formula	symmetry	method	result
C3Si5	I-42m	SevenNet-0 (machine-learned potential)	volume 12.5 Å³/atom
LuSnSbO6	P312	vdW-DF2	mean electron mass 0.30 m_e